Computed values

4H-silicon carbide [P6$_3$mc, hexagonal], substitutional Sc impurity at the Si site neighboring a substitutional F impurity at the C site, 4H polytype, charge +1, spin 1/2, on the hexagonal site of C and the quasi-cubic site of Si, about Cs symmetry, nucleus: Sc with 4 C at 2.08 to 2.94 Å and 1 F at 2.12 Å, part of the defect, 3.0 Å from the atom with the most spin | r²SCAN on HSE06 geometries (remark: transition-metal guests' couplings missed their lab check) | scandium-45 isotropic hyperfine constant: 65.0 MHz | anisotropic hyperfine constant b of ⁴⁵Sc (A∥ = a + 2b): 11.5 MHz
monoclinic zirconium dioxide, O vacancy neighboring a substitutional Sc impurity at the Zr site, charge +2, spin 1/2, on the O site with 3 Zr at a mean 2.09 Å, about C1 symmetry, nucleus: Sc with 6 O at 2.04 to 2.17 Å, part of the defect, 2.17 Å from the atom with the most spin | PBEsol on HSE06 geometries (remark: transition-metal guests' couplings missed their lab check) | scandium-45 isotropic hyperfine constant: -9.88 MHz | anisotropic hyperfine constant b of ⁴⁵Sc (A∥ = a + 2b): 1.21 MHz